{"compound": "Ti2VSi3", "space_group": "Amm2", "system": "at 8 GPa", "method": "r2SCAN+D3(BJ)-ATM", "mean density of states in a window of roughly ±0.2 eV centred on E_F [states/eV per atom]": 0.520}
{"compound": "Sc₃CdGa₂", "space_group": "P4/mmm", "method": "PBEsol", "remark": "without LO-TO splitting", "ω_max(Γ) [cm^-1]": 229}